Calculated properties

- Zr4SSe7 (C2): DFT-r2SCAN formation energy -1.27 eV per atom
- Zr2Pb2SSe5 (Amm2): SevenNet-l3i5 (machine-learned potential) (remark: without LO-TO splitting) highest zone-center phonon frequency 364 cm⁻¹
- In4Cu3Ni5 (P3m1), +2% uniaxial strain along [0001]: DFT-PBEsol density of states within about 0.4 eV of the Fermi level 0.553 states/eV per atom, energy relative to the unstrained cell 3.092 meV/atom, uniaxial stress, positive in tension 3.500 GPa
- HfSSe (R3m), -2.4% uniaxial strain along [1-100]: r2SCAN+D3(BJ) volume 23.2 Å³ per atom